{"compound": "BaCaSn", "space_group": "Pnma", "method": "PET-MAD-S 1.6 (machine-learned potential)", "energy of formation [eV per atom]": -0.8}
{"compound": "CsRbZn2P2", "space_group": "P-3m1", "method": "r2SCAN+D3(BJ)-ATM", "energy of formation [eV per atom]": -0.5}
{"compound": "U2Ni2Sn", "space_group": "P4/mbm", "method": "LDA", "remark": "doubtful: it includes the strain energy of another functional's geometry", "energy of formation [eV per atom]": -0.1}
{"compound": "WIr8", "space_group": "I4/mmm", "method": "HSE06", "remark": "doubtful: it includes the strain energy of another functional's geometry", "energy of formation [eV per atom]": -0.2}
{"compound": "MgCd2Zn2S5", "space_group": "Cm", "method": "r2SCAN", "energy of formation [eV per atom]": -1.0}
{"compound": "TiSn2Se6", "space_group": "C2/m", "method": "r2SCAN+D3(BJ)", "energy of formation [eV per atom]": -0.7}
{"compound": "Sr2TaNbO6", "space_group": "Fm-3m", "method": "PBEsol", "energy of formation [eV per atom]": -2.9}
{"compound": "BaSr3Ir8Cu2Sb6", "space_group": "Fmm2", "method": "PBEsol", "energy of formation [eV per atom]": -0.4}
{"compound": "Ti3Co2IrRh3Al3", "space_group": "Imm2", "method": "r2SCAN", "energy of formation [eV per atom]": -0.9}
{"compound": "Ca2La2InSnGe4", "space_group": "P2/m", "method": "HSE06", "remark": "doubtful: it includes the strain energy of another functional's geometry", "energy of formation [eV per atom]": -0.7}
{"compound": "Hf2Zr2Ta3NbSn4", "space_group": "C2", "method": "PET-OMat-S (machine-learned potential)", "energy of formation [eV per atom]": -0.3}
{"compound": "Ni3AgSn2Sb", "space_group": "Cm", "method": "r2SCAN", "energy of formation [eV per atom]": -0.1}
{"compound": "Nb2Fe3Al", "space_group": "P63/mmc", "method": "rev-vdW-DF2", "remark": "doubtful: it includes the strain energy of another functional's geometry", "energy of formation [eV per atom]": -0.3}
{"compound": "YPtNi", "space_group": "P-62m", "method": "PBEsol", "energy of formation [eV per atom]": -0.8}
{"compound": "RhPdNiAl", "space_group": "F-43m", "method": "HSE06", "remark": "doubtful: it includes the strain energy of another functional's geometry", "energy of formation [eV per atom]": -0.7}
{"compound": "Mg3Au2Ag2", "space_group": "R-3m", "method": "r2SCAN+SOC", "remark": "doubtful: it includes the strain energy of another functional's geometry", "energy of formation [eV per atom]": -0.4}
{"compound": "BaSrBiF2", "space_group": "I4mm", "method": "r2SCAN", "remark": "doubtful: it includes the strain energy of another functional's geometry", "energy of formation [eV per atom]": -2.9}
{"compound": "MoCoNi2", "space_group": "I4/mmm", "method": "PBEsol", "energy of formation [eV per atom]": -0.1}
{"compound": "Nb4Ir5Zn", "space_group": "P4/mmm", "method": "HSE06", "remark": "doubtful: it includes the strain energy of another functional's geometry", "energy of formation [eV per atom]": -0.6}
{"compound": "Co3Pt3Ni", "space_group": "R3m", "method": "r2SCAN", "energy of formation [eV per atom]": 0.0}
{"compound": "Li2IrI2Br4", "space_group": "C2/m", "method": "r2SCAN+D3(BJ)", "energy of formation [eV per atom]": -1.1}
{"compound": "Ba3Ca3As4P2", "space_group": "R32", "method": "PBEsol", "energy of formation [eV per atom]": -1.1}
{"compound": "LaCoBC", "space_group": "P4/nmm", "method": "HSE06", "remark": "doubtful: it includes the strain energy of another functional's geometry", "energy of formation [eV per atom]": -0.1}
{"compound": "MgTaRu2", "space_group": "Fm-3m", "method": "LDA", "remark": "doubtful: it includes the strain energy of another functional's geometry", "energy of formation [eV per atom]": -0.3}
{"compound": "HfTaS2Se2", "space_group": "Cm", "system": "2D sheet, 1L", "method": "r2SCAN+SOC", "remark": "doubtful: it includes the strain energy of another functional's geometry", "energy of formation [eV per atom]": -1.3}
{"compound": "TaW5Mo6", "space_group": "Immm", "method": "vdW-DF3-opt2", "remark": "doubtful: it includes the strain energy of another functional's geometry", "energy of formation [eV per atom]": -0.1}
{"compound": "ScBi2SbTe6", "space_group": "Pm", "system": "sheet, 1 layer", "method": "r2SCAN+D3(BJ)", "energy of formation [eV per atom]": -0.5}
{"compound": "NbPt2", "space_group": "I4/mmm", "method": "HSE06", "remark": "doubtful: it includes the strain energy of another functional's geometry", "energy of formation [eV per atom]": -0.8}
{"compound": "Cd4HgS4Te", "space_group": "Cm", "method": "r2SCAN", "energy of formation [eV per atom]": -0.7}
{"compound": "Ag3CuAl3", "space_group": "I4mm", "method": "MACE-MPA-0 (machine-learned potential)", "remark": "doubtful: it relaxed to a cell whose proportions differ from the given one's by over 8%", "energy of formation [eV per atom]": 0.0}
{"compound": "GdCu", "space_group": "Pm-3m", "method": "PET-OMat-S (machine-learned potential)", "energy of formation [eV per atom]": -0.2}
{"compound": "Nb4VSn2", "space_group": "R-3m", "method": "r2SCAN", "energy of formation [eV per atom]": -0.1}